With LDA, we obtain for wurtzite-structure GaN containing 25 at.% calcium and 12.5 at.% niobium relative to total cations (0 GPa, Ga30Ca12Nb6N48 quasirandom supercell, single configuration, one polar domain) (remark: the same calculation in r2SCAN+rVV10 missed its lab check) a piezoelectric strain coefficient d31 of -5.2 pm/V and a piezoelectric strain coefficient d15 of -9.7 pm/V. With PBEsol, we obtain for Pca2₁ ZrO2 with 6.25% V on cation sites and 3.12% N on anion sites (zero stress, single Zr30V2O62N2 SQS, single domain, axis 1 ∥ long axis, axis 3 ∥ P (fluorite reference)) (remark: not checked against measurements) a piezoelectric strain coefficient d31 of -5.8 pm/V, a piezoelectric strain coefficient d32 of -3.4 pm/V, a piezoelectric strain coefficient d15 of -6.4 pm/V and a piezoelectric strain coefficient d24 of 10.2 pm/V.